DFT results

Formula	Symmetry	System	Theory	Remark	Result
TiAl	P4/mmm	L10 structure	RPBE	-	lattice constant a 4.024 Å; lattice constant c 4.104 Å
anosovite-type Ta₃N₅	-	F interstitial (Fᵢ)	HSE06	-	distance from the F atom to its nearest neighbour, Ta (charge -1) 2.15 Å
vacant O site near the boundary between non-crystalline HfO₂ and non-crystalline Al₂O₃	-	0.9 Å into the amorphous Al2O3 from interface 1, total charge +2, reaction: H in the O vacancy + H on a nearby anion → the vacancy + H2	HISS + transition-state theory with a kT/h prefactor	one path at one site in one model; the reactants have a lower arrangement; not checked against measurements	log10 of the zero-point-corrected forward rate per second (at 125 °C) 10.5; log10 of the zero-point-corrected forward rate per second (at 400 °C) 11.7
Si₂H₆* + Cl* → SiH₃SiH₂* + HCl* step on the (100) surface of CoSi with mixed Co/Si termination	-	-	optB88-vdW//rev-vdW-DF2	not checked against measurements	reaction energy (each species adsorbed separately) 0.55 eV
isolated system of one neutral boron atom and one neutral aluminum atom	-	lowest potential curve found, separated-atom asymptote set to zero	scalar-relativistic CCSD(T)	not checked against measurements	interaction energy (0.7 Å apart) 76.07 eV; interaction energy (0.8 Å apart) 50.17 eV; interaction energy (0.9 Å apart) 34.71 eV; interaction energy (1 Å apart) 24.56 eV; interaction energy (1.1 Å apart) 17.10 eV; interaction energy (1.2 Å apart) 11.57 eV
single Ti atom on freestanding monolayer 1H-MoSe₂ with an O_Se substitutional defect in the upper face	-	initial adsorption site, atom arriving from below	r2SCAN+rVV10	this method missed its lab check	height above the sheet's mid-plane -3.14 Å
gaseous InH2	-	name: indium dihydride	ωB97M-V without VV10//ωB97X-D3(BJ)	not checked against measurements	mean static electronic polarizability 7.30 Å³
monoclinic HfO2	P21/c	Al on Hf's site next to interstitial H, charge -2, C1 symmetry, atom: the defect's Al, with 6 O as neighbours	r2SCAN	-	single-atom (Einstein) wavenumber (stiffest axis, with all other atoms held) 455 cm-1; single-atom (Einstein) wavenumber (middle axis, with all other atoms held) 334 cm-1; single-atom (Einstein) wavenumber (softest axis, with all other atoms held) 303 cm-1
free-standing ZrO₂ slab (parent phase: polar orthorhombic Pca21, orientation: (111), cation layers: 5)	-	polar along c, each face carrying 3 HCl per 46 Å² surface cell	r2SCAN+rVV10	not checked against measurements; it may have no barrier to the lower form; only metastable	spacing between cation layers 1 and 2 (counted from the polarization's positive face) 2.961 Å; spacing between cation layers 2 and 3 (counted from the polarization's positive face) 2.992 Å; spacing between cation layers 3 and 4 (counted from the polarization's positive face) 2.990 Å; spacing between cation layers 4 and 5 (counted from the polarization's positive face) 3.037 Å
N on O's site in amorphous In2O3	-	at an O site originally bonded to In at 2.04 Å, In at 2.05 Å, In at 2.10 Å	HISS	a learned potential made the glass; not checked against measurements, and a related check on crystals missed; one site in one model; may include the glass's own relaxation	transition level below conduction band (+1/-1) 0.60 eV; transition level above valence band (+1/-1) 2.48 eV
MgO	-	P incorporated on the Mg sublattice (PMg), +1 charge state, 1 × 10²⁰ defects per cm³, excluding phonon scattering by free carriers	r2SCAN + T-matrix and Boltzmann transport	this method missed its lab check on dopants that give free carriers; the defect's scattering is probably a little low	reduction of the lattice thermal conductivity at 300 K 26 %; added thermal resistivity at 300 K 6.6 m K/kW
gas-phase reaction TiH(OMe)3 → Ti(OMe)3 + H	-	-	PBE0-D3(BJ)	-	Ti-H distance to the leaving ligand in the reactant 1.700 Å; total Wiberg-Mayer bond order to the leaving ligand 0.84; relaxed force constant of the bond that breaks 171 N/m; Bader charge on the leaving ligand in the reactant -0.48 e; electronic dissociation energy to unrelaxed fragments 276 kJ/mol
amorphous SiO2 with 4.1 OH per nm²	-	reaction OH* + PhSH → SPh* + H2O (PhSH = benzenethiol), 1.45 nm² cell, gas at 10 Pa	transition-state theory on ωB97M-V//r2SCAN+rVV10	r2SCAN+rVV10 missed its lab check on sticking probabilities; one patch of a glass that a learned potential made; the slab has a lower form	log10 of the net rate per site in s⁻¹, ignoring competing reactions (150 °C) -14.7; log10 of the net rate per site in s⁻¹, ignoring competing reactions (250 °C) -12.3; log10 of the net rate per site in s⁻¹, ignoring competing reactions (350 °C) -10.7; log10 of the net rate per site in s⁻¹, ignoring competing reactions (450 °C) -9.5
aqueous species Ag(CN)₄³⁻	-	tetrahedral, singlet, ligand bound by 4 C; ligand, in any protonation state: cyanide	ωB97M-V/SMD//B3LYP-D4 with no outer waters	-	HOMO energy -8.726 eV; LUMO energy (may be a diffuse state) 1.588 eV; continuum solvation energy -1464.5 kJ/mol; dipole moment (about the center of mass) 0.07 D
wurtzite-type Al₀.₈₃Sc₀.₁₇N with gadolinium substituted on 12.5% of the cation sites	-	σ = 0, monodomain, single SQS configuration, Al₃₄Sc₈Gd₆N₄₈	r2SCAN	the same calculation in r2SCAN+rVV10 missed its lab check	piezoelectric constant d33 14.8 pm/V; piezoelectric constant d31 -5.8 pm/V; piezoelectric constant d15 -3.3 pm/V; piezoelectric constant d33,f of a clamped film (along c) 8.76 pm/V
a-InGaZnO₄ (cooling rate 270 K/ps)	-	O atom (bonded to 2 In and 1 Ga; 3.11 Å from the defect) at interstitial H (charge -1; as a hydroxyl; nearest metals Ga at 2.4 Å, In at 2.5 Å, Zn at 2.5 Å, In at 2.8 Å and In at 2.8 Å)	LAK on r2SCAN geometries	such values missed their lab check; a learned potential made the glass; metals trap two of the electrons, and in HSE06 such forms are almost never as stable as charge +1; includes a lasting rearrangement of the glass	quadrupole coupling C_Q of ¹⁷O 5.50 MHz
dimer-reconstructed Si(100)-(2×1) surface with each dimer atom capped by one H	-	etch step H2O2(g) → H2O (near the surface, with no covalent bond to it) + O (on its neighbour Si and the site's own Si), with the surface's Si-Si (the named bond) parted (the first reaction of H2O2 near the Si-Si back bond of (*Si)2SiF2; once the site has reacted with 1 HF), 1.18 nm² surface cell	r2SCAN+rVV10	-	O-O distance at the transition state (a bond that the reaction breaks) 1.67 Å; lower bound on the transition state's imaginary frequency 302 cm-1
neutral complex [GeF₃(OH)(H₂O)₂] in water	-	geometry: octahedral, multiplicity: 1	ωB97M-V/SMD//B3LYP-D4 with no outer waters	-	lowest Wiberg bond order from Ge to F 0.54; highest Wiberg bond order from Ge to F 0.57; Wiberg bond order from Ge to hydroxide 0.72; Wiberg bond order from Ge to water 0.35
the reaction Co(CH3C(O)CHC(CH2)O)(acac)* → Co(acac)* + CH3C(O)CHC(CH2)O* on Si-terminated CoSi2(111)	-	acac: acetylacetonate	r2SCAN+rVV10//rev-vdW-DF2	this method puts whole depositions too far uphill	reaction energy (each species adsorbed separately) -0.82 eV
gas-phase DEA reaction OsOCl₃ + e⁻ → OsCl₃⁻ + O	-	-	r2SCAN-D4//ωB97X-D3(BJ)	not checked against measurements	thermochemical threshold energy at 0 K 2.75 eV
clean molybdenum (110) surface	-	reaction Mo(PhEt)2 → C16H19Mo* + H* (by C-H scission; Mo(PhEt)2 = bis(ethylbenzene)molybdenum) at a full inhibitor layer of butanethiol (bound by BuSH → C4H9S* + ½ H2; 5.9 per nm²), less one molecule per cell,, 1.54 nm² supercell	optB88-vdW//r2SCAN+rVV10	not checked against measurements; an unconfirmed saddle	activation barrier (from the adsorbed state) 1.95 eV
reaction cyclo[C(CH3)(NCH3)N(CH3)Si]* → SiN(C(CH3)(NCH3))(CH3)* on Ru(10-11)	-	-	harmonic transition-state theory on optB88-vdW//rev-vdW-DF2	the same calculation in rev-vdW-DF2 missed its lab check on barriers; a pose with a barely broken bond is lower; DFT didn't follow the whole path	log10 of the forward rate constant in s⁻¹ (200 °C) 6.5; log10 of the forward rate constant in s⁻¹ (300 °C) 7.6; log10 of the forward rate constant in s⁻¹ (400 °C) 8.3
an antiparallel bilayer of MoSe2 in AbA CbC stacking	-	sites lettered from the bottom, anions in capitals	RPA@PBEsol on r2SCAN+rVV10 geometries	not checked against measurements; sensitive to the layer spacing, which this method didn't relax	energy relative to AbA BaB stacking 20.70 meV per unit cell
V_O with added Cl near the a-Al₂O₃/a-In₃GaZn₂O₈ interface	-	0.4 Å deep in a-Al₂O₃, measured from interface 1	HISS	one site in one model; not checked against measurements	binding energy (positive if bound) relative to a free Cl atom (charge +1 before and after) 5.07 eV
gaseous P(OH)⁻	-	doublet, anion of: hydroxophosphorus	ωB97X-D3(BJ)	-	P-O distance 1.736 Å
unimolecular decomposition of IrOCl(g) to IrCl(g) and O(g)	-	-	r2SCAN-D4//ωB97X-D3(BJ)	not checked against measurements	bond dissociation energy at 0 K 5.54 eV
3C-SiC	-	Rh incorporated on the Si sublattice (RhSi), most favourable atomic arrangement for each defect charge	DD-r2SCAN	the spin is unsure; not checked against measurements	lowest principal value of the elastic dipole (positive if it expands the crystal) (charge -1, Fermi level at the valence band top) 5.0 eV; middle principal value of the elastic dipole (positive if it expands the crystal) (charge -1, Fermi level at the valence band top) 11.2 eV; highest principal value of the elastic dipole (positive if it expands the crystal) (charge -1, Fermi level at the valence band top) 11.2 eV
ZrO₂ (polar orthorhombic Pca2₁) doped with Ba on 3.12% of the cation sublattice and charge-balanced by vacancies on 1.56% of O sites	-	(111) thin film, in-plane biaxial strain +2%, one Zr₃₁BaO₆₃ quasirandom supercell, homogeneous ferroelectric switching along the Pbcm path in which O²⁻ penetrates the cation planes	r2SCAN+rVV10	-	mean travel of the anions relative to the cations 0.740 Å; effective charge of an anion over its travel -2.03 e
the first intermediate in the aqueous cleavage of the Si-O bond of Si(OH)3-OSi(OH)3 (a cluster model of SiO2) by OH⁻	-	6 further explicit waters, etchant at 1 mol/L, associative path; at this point: adduct	B3LYP-D4/C-PCM	-	Si-O distance (bond to the leaving group) 1.637 Å
amorphous In-Ga-Zn-O (In:Ga:Zn = 2:3:1)	-	In atom (bonded to 5 O at 2.09 to 2.36 Å), no defects, quench #1	r2SCAN with semicore states	such values missed their lab check, which had only other elements; a learned potential made the glass	quadrupole coupling C_Q of ¹¹⁵In 177 MHz
the gas-phase reaction GeMe3(OPh) → GeMe3 + OPh	-	-	CCSD(T)//PBE0-D3(BJ)	not checked against measurements	bond dissociation enthalpy at 298 K 336.3 kJ/mol
one Ta atom on free-standing monolayer 1H-MoSe2 with one Mo vacancy	-	-	HSE06+rVV10 on r2SCAN+rVV10 geometries	the same calculation in r2SCAN+rVV10 missed its lab check	binding energy (at its deepest site, against the free atom, positive if bound) 15.27 eV; energy relative to an adatom on the pristine sheet (at its deepest site) -12.88 eV